Within r2SCAN on HSE06 geometries, a rhenium atom occupying a tin lattice site in tetragonal rutile SnO2 (charge +2, spin 1/2, about D2h symmetry, nucleus: O with 3 Sn at 2.04 to 2.07 Å, 5.67 Å from the atom with the most spin, mean of 4 alike) is found to have a C_Q(¹⁷O) of 6.39 MHz and a site spin magnetisation (Voronoi-cell integration) of 0.001 electrons.